Simulation summary

| crystal | space group | case | theory | remark | result |
|---|---|---|---|---|---|
| HfVSe₂Te₂ | P3m1 | at 1.5 GPa | r²SCAN+rVV10 | - | near-Fermi-level density of states (DOS, window half-width ≈ 0.2 eV) 0.494 states/eV per atom; spin polarization near EF 67.16 %; max. atomic spin moment ms 1.607 μ_B |
| Ni₇Ga₃ | C2/m | - | r²SCAN | - | near-Fermi-level density of states (DOS, window half-width ≈ 0.2 eV) 0.714 states/eV per atom |
| Cd₄SnS₃Se₂ | I4/mmm | at 1 GPa | r²SCAN | - | near-Fermi-level density of states (DOS, window half-width ≈ 0.2 eV) 0.089 states/eV per atom |
| Zr₄Pd₅In | P4/mmm | uniaxial strain ε = +1% along [110] | vdW-DF2 | - | near-Fermi-level density of states (DOS, window half-width ≈ 0.2 eV) 1.031 states/eV per atom |
| YSc₂Au₃ | P4/mmm | - | WC | - | near-Fermi-level density of states (DOS, window half-width ≈ 0.2 eV) 0.742 states/eV per atom |
| TiAuZn₂ | P4/mmm | - | HSE06 | - | near-Fermi-level density of states (DOS, window half-width ≈ 0.2 eV) 0.507 states/eV per atom; avg. Fermi velocity vF 6.794 10⁵ m/s |
| Ba2In2P2O | I4/mmm | - | HSE06 | - | near-Fermi-level density of states (DOS, window half-width ≈ 0.2 eV) 0.358 states/eV per atom |
| Ru₂AgCu₃ | Amm2 | uniaxial strain ε = +1.5% along [001] | r²SCAN+SOC | - | near-Fermi-level density of states (DOS, window half-width ≈ 0.2 eV) 1.043 states/eV per atom; energy relative to the unstrained structure 1.270 meV/atom; axial stress under uniaxial loading (tensile positive) 1.928 GPa |
| Ta₅Mn₄Ni | P4/mmm | +3% isotropic strain within the (001) plane | HSE06 | doubtful | near-Fermi-level density of states (DOS, window half-width ≈ 0.2 eV) 0.392 states/eV per atom |
| PdPt₇Sn | Imm2 | - | WC | - | near-Fermi-level density of states (DOS, window half-width ≈ 0.2 eV) 1.031 states/eV per atom |
| LaCoAs | I41md | on the lattice of LaPtAs | PBEsol+SOC | - | near-Fermi-level density of states (DOS, window half-width ≈ 0.2 eV) 1.017 states/eV per atom; max. atomic spin moment ms 0.735 μ_B; maximum absolute m_orb over all atomic sites 0.095 μ_B |
| SrZn₃Ga | I4mm | -0.75% isotropic strain within the (110) plane | WC | - | near-Fermi-level density of states (DOS, window half-width ≈ 0.2 eV) 0.431 states/eV per atom; energy relative to the unstrained structure 0.703 meV/atom; half-trace of the in-plane stress tensor (compression negative) -0.914 GPa |